- La₃ScSe₄O₄ (space group C2): MACE-MPA-0 (machine-learned potential) K0 81 GPa